Formula & Space group & Theory & Volume per atom [Å3/atom] \\
\hline
rhombohedral As2Ge9Te9 & No. 160 & r²SCAN+rVV10 & 28 \\
Rb2PdSe4 & C2/m & r²SCAN+rVV10 & 30 \\
tetragonal Cl2CrCsI & No. 132 & r²SCAN+U & 33 \\
monoclinic RhSi3Y3 & No. 12 & r²SCAN & 20 \\
MgSiN2 & Pmc21 & r²SCANh & 10 \\
cubic B3LiMg4N6 & No. 229 & r²SCAN & 10 \\
hexagonal AsMoNi & No. 189 & r²SCAN & 13 \\
tetragonal BFe4P & No. 124 & r²SCAN & 10 \\